crystal & case & theory & average distance from each atom to its closest neighbor [Å] & vertical distance between the top and bottom atoms [Å] & shortest interatomic distance between a substituted site and the remainder of the film [Å] \\
\hline
Au$_{3}$Pd$_{4}$ & thin (001)-oriented layer, t$_{film}$ ≈ 10 Å, surface ∥ parent {110}_cubic, outermost Pd → Pt & DFT-PBEsol & 2.721 & 8.216 & 2.705 \\